Calculated properties

Calculations on SrAu₂SnS₄ (space group I222) with AM05 yield a m_e* of 0.45 mₑ.
With r2SCAN-L, we obtain for LaCuO3 (space group Ama2) a m_e* of 2.46 mₑ.
Calculations on In3GaTeSeS2 (space group Pm) with LDA yield a m_e* of 0.30 mₑ.
Calculations on MgHg₃STe₃ (space group Amm2) with HSE06 yield a m_e* of 0.04 mₑ.
With HSE06, we obtain for InGa₃Se₄Te₄ (space group P1) a m_e* of 0.25 mₑ.
Calculations on LiBa₄B₃N₆ (space group Im3̄m) with PBEsol yield a m_e* of 0.37 mₑ.
Calculations on barium thioaluminate (BaAl₂S₄) (space group Cccm) with OFR2 yield a m_e* of 0.69 mₑ.
With HSE06, we obtain for Cs5AuBr4 (space group I4/mmm) a m_e* of 0.49 mₑ.
Calculations on Sr₂Zr₃O₈ (space group C2/m) with r2SCAN+D3(BJ) yield a m_e* of 1.28 mₑ.
With PBEsol, we obtain for Na₂CdBr₃Cl (space group Amm2) a m_e* of 0.38 mₑ.
With optPBE-vdW, we obtain for CoRh3As4P4 (space group P1) (remark: doubtful) a m_e* of 1.04 mₑ.
Calculations on Na₂Li₂MgZnTe₄ (space group Cm) with HSE06 yield a m_e* of 0.19 mₑ.
Calculations on Cs2PdH4 (space group P42/mnm) with r²SCAN yield a m_e* of 1.15 mₑ.
Calculations on a sheet of HfZr₂S₃Se₃ (space group R3) (thickness of 3 layers) with HISS+SOC yield a m_e* of 0.45 mₑ.
Calculations on AlVO4 (space group Fd-3m) with TM yield a m_e* of 2.83 mₑ.
With rVV10, we obtain for VPO5 (space group P4/nmm) a m_e* of 1.99 mₑ.